We ran PBE0-D3(BJ)//ωB97X-D3(BJ) on the gas-phase dissociative ionization e⁻ + Ir(EtCp)(C2H4) → Ir(C2H4)⁺ + EtCp + 2 e⁻ (remark: not checked against measurements) and found that its thermochemical threshold at 0 K is 11.45 eV.